Computed values

Task: estimate the HSE06 result for a neutral antimony vacancy (VSb) in LaPtSb (No. 186) (periodic cell with 24 atoms).
Answer: near-Fermi-level density of states (DOS, window half-width ≈ 0.4 eV) 0.209 states/eV per atom

Q: What does r2SCAN+rVV10+SOC give for a scandium-on-zirconium substitution (ScZr) (site 2 of 2) in Zr4Ti2NbN7 (No. 166) (with 25% scandium)?
A: The near-Fermi-level density of states (DOS, window half-width ≈ 0.4 eV) is 0.348 states/eV per atom.

Q: What does HSE06 give for a neutral niobium vacancy (Vac_Nb) in NbVB (No. 139) (periodic cell with 30 atoms)?
A: The near-Fermi-level density of states (DOS, window half-width ≈ 0.4 eV) is 0.371 states/eV per atom.

Q: What does TM give for a neutral strontium self-interstitial (Sr_i) in Sr3Pd4Sb4 (No. 47) (periodic cell with 33 atoms)?
A: The near-Fermi-level density of states (DOS, window half-width ≈ 0.4 eV) is 0.333 states/eV per atom.

Q: What does r²SCAN give for Na substituting for Zr in CrB-type ZrAl (Cmcm) (1 in 12)?
A: The near-Fermi-level density of states (DOS, window half-width ≈ 0.4 eV) is 0.683 states/eV per atom.

Q: What does HSE06 give for Pt8In2P (Cmmm)?
A: The near-Fermi-level density of states (DOS, window half-width ≈ 0.4 eV) is 0.371 states/eV per atom.

Task: estimate the AM05 result for Pd3AgCuAu3In4 (No. 156).
Answer: near-Fermi-level density of states (DOS, window half-width ≈ 0.4 eV) 0.324 states/eV per atom

Task: estimate the r2SCAN-L result for MgLa2Sn8 (Cmmm).
Answer: near-Fermi-level density of states (DOS, window half-width ≈ 0.4 eV) 0.542 states/eV per atom

Q: What does LDA give for an antimony-on-selenium substitution (SbSe) (site 1 of 4) in TaW3S4Se4 (No. 8) (with 25% antimony)?
A: The near-Fermi-level density of states (DOS, window half-width ≈ 0.4 eV) is 0.257 states/eV per atom.

Q: What does BLYP give for Mn substituting for Ru in RuRhPt2Al4 (P4mm) (1 in 4)?
A: The near-Fermi-level density of states (DOS, window half-width ≈ 0.4 eV) is 0.377 states/eV per atom, the near-EF spin polarization is -17.73 %, the net magnetic moment of the simulation cell (spin only) is 2.121 Bohr magnetons and the largest local spin magnetic moment μ_spin is 2.200 Bohr magnetons.

Task: estimate the HSEsol result for Au3CuSn3 (No. 148).
Answer: near-Fermi-level density of states (DOS, window half-width ≈ 0.4 eV) 0.280 states/eV per atom

Q: What does mBEEF give for a tantalum-on-niobium substitution (Ta_Nb) (6-fold site) in Nb2V2C3 (No. 160) (1 out of 8)?
A: The near-Fermi-level density of states (DOS, window half-width ≈ 0.4 eV) is 0.558 states/eV per atom.

Q: What does rev-vdW-DF2 give for Se substituting for P in Ba2P (Cmce) (1 in 8)?
A: The near-Fermi-level density of states (DOS, window half-width ≈ 0.4 eV) is 0.629 states/eV per atom.

Q: What does HSE06 give for Ag substituting for Ni in Y5NiPb3 (P63/mcm) (1 in 4)?
A: The near-Fermi-level density of states (DOS, window half-width ≈ 0.4 eV) is 0.533 states/eV per atom.

Q: What does HSE06 give for a neutral scandium vacancy (VSc) in ScIr2In (No. 123) (periodic cell with 32 atoms)?
A: The near-Fermi-level density of states (DOS, window half-width ≈ 0.4 eV) is 0.290 states/eV per atom.

Task: estimate the MS1 result for Ta2TiW3Mo10 (No. 47).
Answer: near-Fermi-level density of states (DOS, window half-width ≈ 0.4 eV) 0.484 states/eV per atom